First-principles data

formula & symmetry & case & functional & result \\
\hline
(130)-oriented Sr$_2$VSbO$_6$ surface & Cmc2$_1$, #36 & - & r2SCAN & surface energy 0.45 J/m2 \\
(100)-oriented K$_3$Al$_5$Te$_8$ surface & C2, #5 & - & r²SCAN+rVV10 & surface energy 0.43 J/m2 \\
Sc$_4$Sn$_3$O$_{12}$ & P$\bar{1}$, #2 & - & r2SCAN & volume 11.6 Å³/atom \\
Ir5Cd2GaB2 & P4/mbm & - & r2SCAN & volume 13.5 Å³/atom \\
La$_2$Bi$_3$Ga$_3$O$_{12}$ & P6$_3$, #173 & - & HSE06 & net moment 0.00 μB/atom \\
K6Bi2O & R-3 & (21-31) surface & r²SCAN+rVV10 & surface energy 0.40 J/m2 \\
Ca$_4$NbO$_4$ & I4/mmm, #139 & - & r2SCAN & volume 14.4 Å³/atom \\
Ba3HfO5 & P4/nmm & - & r2SCAN & computed least direct gap 1.80 eV \\
LaNi2Si2 & I4/mmm & - & r²SCAN, from the Fermi surface & mean plasma frequency 4.61 eV \\
GaWO3(OH)3 & P63 & - & r²SCAN+rVV10 & bulk modulus 58 GPa \\
Cs$_2$WO$_4$ & Fmm2, #42 & - & r²SCAN+rVV10 & volume 22.6 Å³/atom \\
Cu$_{15}$BeB$_{16}$PSe$_{31}$ & P1, #1 & - & r²SCANh & computed band gap 1.89 eV \\
Mg$_2$Co$_{12}$Ni$_8$AlB$_6$ & F$\bar{4}$3m, #216 & - & r2SCAN & energy of formation -0.22 eV/atom \\
Ca3N2 & P-1 & - & PBEsol & shear modulus 23 GPa; Young's modulus 61 GPa \\
(11$\bar{2}$0)-oriented LuRhO$_3$ surface & R3c, #161 & on: cation & r2SCAN & adsorption energy of NH3 on a metal or metalloid ion -1.74 eV \\
(151)-oriented ScGe$_2$ surface & Cmcm, #63 & - & r2SCAN & surface energy 1.13 J/m2 \\
Bi2GeTeO8 & P-1 & - & r2SCAN & shear modulus 71 GPa; Young's modulus 178 GPa \\
Ga$_2$Ge$_2$O$_7$ & P2$_1$/c, #14 & - & a search for surface states (r²SCAN) & computed part of the gap that surface states fill 0.29 eV; computed reach of filled surface states into the gap 0.29 eV; computed reach of empty surface states into the gap 0.00 eV \\
AgVO$_4$ & C2/c, #15 & - & r²SCAN+U & volume 16.2 Å³/atom \\
Ca2Mg3AgAs4 & P-3m1 & - & r2SCAN & bulk modulus 55 GPa \\
Ni2SiO4 & Fd-3m & (100) surface & r²SCAN+U+rVV10 & semilocal ionisation energy 7.42 eV; semilocal electron affinity 3.73 eV \\
Sc$_2$CI$_2$ & P321, #150 & no spin & r²SCAN+rVV10 & computed band gap 0.36 eV \\
CoGa$_5$(BO$_3$)$_6$ & P$\bar{1}$, #2 & - & HSE06 & computed band gap 4.35 eV \\
Li4Hg29Mn2Se32 & Cmm2 & (110) surface & r²SCAN+rVV10 & surface energy 0.29 J/m2 \\